Computed values

Calculations on AgIr2Cu21 (P2/m) with GFN1-xTB (tight binding) (remark: doubtful: it includes the strain energy of another functional's geometry) yield an energy relative to the composition-weighted average of AgCu$_7$ and IrCu$_7$ in their Pmmm forms of -15.90 meV per atom.